Computed values

InGaZnO$_{4}$ (P2/m), Sn–O complex (Sn$_{\mathrm{Ga}}$–O$_{\mathrm{i}}$), Ga and Zn ordered in rows, charge 0, spin 1/2, about C1 symmetry, nucleus: O with 1 Ga at 1.84 Å, 2 Zn at 2.14 to 2.15 Å and 1 In at 2.38 Å, with the most spin by r2SCAN on HSE06 geometries (remark: this charge is never the stable one) => ¹⁷O quadrupole coupling constant -6.94 MHz, spin-up minus spin-down electron count in the atom's Voronoi cell 0.490 electrons
ferroelectric orthorhombic HfO$_{2}$, C substitutional on O, charge -1, spin 1/2, on the O site with 4 Hf at a mean 2.18 Å, about C1 symmetry, nucleus: O with 3 Hf at 2.02 to 2.16 Å, 2.84 Å from the atom with the most spin by r2SCAN on HSE06 geometries (remark: the electron may be partly the host's own) => ¹⁷O quadrupole coupling constant 1.62 MHz, spin-up minus spin-down electron count in the atom's Voronoi cell 0.015 electrons
quartz (SiO$_{2}$) (P3$_{2}$21), Sn substitutional on Si, charge -1, spin 1/2, about C1 symmetry, nucleus: O with 1 Si at 1.59 Å and 1 Sn at 2.03 Å, 2.03 Å from the atom with the most spin by r2SCAN on HSE06 geometries (remark: a lower, rearranged state exists) => ¹⁷O quadrupole coupling constant 3.40 MHz, spin-up minus spin-down electron count in the atom's Voronoi cell 0.179 electrons
m-ZrO$_{2}$, interstitial C atom, charge -1, spin 1/2, about C1 symmetry, nucleus: O with 4 Zr at 2.16 to 2.31 Å, 2.69 Å from the atom with the most spin by r2SCAN on HSE06 geometries (remark: this charge is never the stable one) => ¹⁷O quadrupole coupling constant 0.87 MHz, spin-up minus spin-down electron count in the atom's Voronoi cell 0.042 electrons
corundum (Al$_{2}$O$_{3}$), F–vacancy complex (F$_{\mathrm{O}}$–Vac$_{\mathrm{Al}}$), charge -1, spin 1/2, about C1 symmetry, nucleus: O with 3 Al at 1.87 to 1.94 Å, with the most spin by r2SCAN on HSE06 geometries => ¹⁷O quadrupole coupling constant -11.1 MHz, spin-up minus spin-down electron count in the atom's Voronoi cell 0.693 electrons